Compound	System	Functional	Remark	Result
gaseous GeCl3(acac)	name: (acetylacetonato)trichlorogermane	G0W0@ωB97X-D3(BJ)//ωB97X-D3(BJ)	not checked against measurements	BE of occupied level 20 (levels counted from the highest, degeneracies grouped) 20.2 eV; BE of occupied level 21 (levels counted from the highest, degeneracies grouped) 20.4 eV; BE of occupied level 22 (levels counted from the highest, degeneracies grouped) 23.7 eV; BE of occupied level 23 (levels counted from the highest, degeneracies grouped) 24.2 eV; BE of occupied level 24 (levels counted from the highest, degeneracies grouped) 24.7 eV; BE of occupied level 25 (levels counted from the highest, degeneracies grouped) 24.8 eV
gaseous ZnMe2(thf)	name: dimethyl(tetrahydrofuran)zinc	G0W0@ωB97X-D3(BJ)//ωB97X-D3(BJ)	not checked against measurements	BE of occupied level 20 (levels counted from the highest, degeneracies grouped) 20.5 eV; BE of occupied level 21 (levels counted from the highest, degeneracies grouped) 21.0 eV; BE of occupied level 22 (levels counted from the highest, degeneracies grouped) 21.2 eV; BE of occupied level 23 (levels counted from the highest, degeneracies grouped) 24.1 eV; BE of occupied level 24 (levels counted from the highest, degeneracies grouped) 25.2 eV; BE of occupied level 25 (levels counted from the highest, degeneracies grouped) 32.4 eV
gaseous ZnEt(iBu)	name: ethyl(isobutyl)zinc	G0W0@ωB97X-D3(BJ)//ωB97X-D3(BJ)	not checked against measurements	BE of occupied level 20 (levels counted from the highest, degeneracies grouped) 25.2 eV